Computed values

| Crystal | Case | Theory | Remark | ¹⁷O NMR quadrupolar coupling parameter C_Q [MHz] |
|---|---|---|---|---|
| amorphous In-Ga-Zn oxide (In:Ga:Zn = 3:1:1) | O atom (bonded to 3 In and 1 Zn; to 3 In without the defect; 3.00 Å from the defect) at an O vacancy (charge +2; the missing O was bonded to 3 In and 1 Zn; nearest metals In at 2.5 Å, In at 2.6 Å, Zn at 2.7 Å, In at 2.9 Å and In at 3.4 Å) | HSE06 on r2SCAN geometries | such values missed their lab check; a learned potential made the glass | -5.10 |
| amorphous oxide of In and Ga in the atomic ratio 1:5 | O atom (bonded to 2 In and 1 Ga; 2.78 Å from the defect) at an O vacancy holding one H (charge +1; as H on metal; the missing O was bonded to 1 In and 2 Ga; nearest metals Ga at 1.9 Å, Ga at 2.1 Å, In at 2.2 Å, Ga at 3.6 Å and Ga at 3.6 Å) | HSE06 on r2SCAN geometries | such values missed their lab check; a learned potential made the glass | -5.52 |
| amorphous oxide of In and Zn in the atomic ratio 2:1 | O atom (bonded to 3 In; 2.93 Å from the defect) at an O vacancy holding one H (charge +1; as H on metal; the missing O was bonded to 2 In and 2 Zn; nearest metals Zn at 1.8 Å, Zn at 2.0 Å, In at 2.1 Å, In at 3.0 Å and In at 3.7 Å) | HSE06 on r2SCAN geometries | such values missed their lab check; a learned potential made the glass; includes a lasting rearrangement of the glass | 4.39 |
| amorphous oxide of In and Zn in the atomic ratio 1:3 | O atom (bonded to 2 In and 2 Zn at 1.92 to 2.23 Å), defect-free, quenched sample 7 | LAK on r2SCAN geometries | such values missed their lab check; a learned potential made the glass | -1.68 |
| amorphous In2O3 | O atom (bonded to 4 In; 1.75 Å from the defect) at interstitial H (charge -1; as a hydroxyl; nearest metals In at 2.3 Å, In at 2.6 Å, In at 2.7 Å, In at 2.9 Å and In at 3.0 Å) | LAK on r2SCAN geometries | such values missed their lab check; a learned potential made the glass; metals trap two of the electrons, and in HSE06 such forms are almost never as stable as charge +1; includes a lasting rearrangement of the glass | -2.05 |
| amorphous Ga-Zn oxide (Ga:Zn = 1:5) | O atom (bonded to 1 Ga and 2 Zn at 1.82 to 1.96 Å) (the lower in coupling of 2 such), defect-free, quenched sample 7 | LAK on r2SCAN geometries | such values missed their lab check; a learned potential made the glass | 4.57 |
| amorphous In-Ga-Zn oxide (In:Ga:Zn = 5:1:6) | O atom (bonded to 1 In, 1 Ga and 1 Zn; 2.93 Å from the defect) at an O vacancy holding one H (charge +1; as H on metal; the missing O was bonded to 2 In and 1 Ga; nearest metals Ga at 1.8 Å, In at 2.5 Å, In at 2.5 Å, Zn at 3.2 Å and In at 3.6 Å) | HSE06 on r2SCAN geometries | such values missed their lab check; a learned potential made the glass | 4.97 |
| amorphous In-Ga-Zn-O (In:Ga:Zn = 2:1:3) | O atom (bonded to 2 In and 1 Ga; 3.12 Å from the defect) at an O vacancy with one H 2.6 Å away (charge -1; as H on metal; the missing O was bonded to 3 In and 1 Zn; the metals nearest to the vacant site are In at 1.8 Å, Zn at 2.3 Å, In at 2.3 Å, In at 2.6 Å and Zn at 2.8 Å) | LAK on r2SCAN geometries | such values missed their lab check; a learned potential made the glass; it may ionize in a larger cell; metals trap two of the electrons, and in HSE06 such forms are almost never as stable as charge +1 | 4.54 |
| amorphous oxide of In and Ga in the atomic ratio 2:1 | O atom (bonded to 4 In; 3.38 Å from the defect) at interstitial H (charge +1; as a hydroxyl; nearest metals In at 2.3 Å, In at 2.6 Å, In at 2.7 Å, In at 2.7 Å and Ga at 3.0 Å) | LAK on r2SCAN geometries | such values missed their lab check; a learned potential made the glass | 1.76 |
| amorphous oxide of Ga and Zn in the atomic ratio 1:2 | O atom (bonded to 1 Ga and 2 Zn; 2.67 Å from the defect) at interstitial H (charge -1; as H on metal; nearest metals Zn at 1.6 Å, Zn at 1.7 Å, Ga at 2.5 Å, Zn at 2.9 Å and Zn at 2.9 Å) | HSE06 on r2SCAN geometries | such values missed their lab check; a learned potential made the glass; usually not the lowest form at this charge; includes a lasting rearrangement of the glass | 5.22 |
| amorphous-phase InGaZnO4 | O atom (bonded to 1 In and 2 Ga; 3.55 Å from the defect) at an O vacancy with one H 2.7 Å away (charge -1; as H on metal; the missing O was bonded to 1 In and 2 Zn; the metals nearest to the vacant site are Zn at 1.2 Å, Zn at 1.8 Å, In at 2.3 Å, Ga at 2.9 Å and Ga at 2.9 Å) | LAK on r2SCAN geometries | such values missed their lab check; a learned potential made the glass; metals trap two of the electrons, and in HSE06 such forms are almost never as stable as charge +1 | 5.04 |
| amorphous In-Ga-Zn oxide (In:Ga:Zn = 1:1:2) | O atom (bonded to 2 In and 2 Zn; 2.50 Å from the defect) at an O vacancy holding one H (charge -1; as H on metal; the missing O was bonded to 2 In and 2 Zn; nearest metals Zn at 1.7 Å, Zn at 2.0 Å, In at 2.1 Å, In at 2.1 Å and In at 3.1 Å) | LAK on r2SCAN geometries | such values missed their lab check; a learned potential made the glass; it may ionize in a larger cell; metals trap two of the electrons, and in HSE06 such forms are almost never as stable as charge +1 | -1.97 |